compound; space group; case; method; remark; DFT-r2SCAN energy of side-by-side H2S dissociation products [eV]
In2CdPd2; #164; (11-20) facet; r²SCAN; on (11−20), S next to Cd and In, H to Pd; -0.84